Compound & Space group & Case & Functional & Result \\
\hline
ordered TiTe$_{1.5}$S$_{0.5}$ & - & atomically thin sheet, keeping the Mo$_{2}$Te$_{3}$S lattice & PW91 & density of electronic states g(E) within roughly 0.2 eV on either side of the Fermi level 0.770 states/eV per atom \\
Si$_{4}$TaTi$_{2}$V & Pmmm & - & GGA-PBE & ρ$_{calc}$ 6.259 g/cm3; average nearest-neighbor distance 2.550 Å; cell parameter a 3.527 Å; unit-cell parameter b 4.428 Å; unit cell dimension c 7.475 Å; Ta-site bond length averaged over the 12 nearest neighbours 2.791 Å \\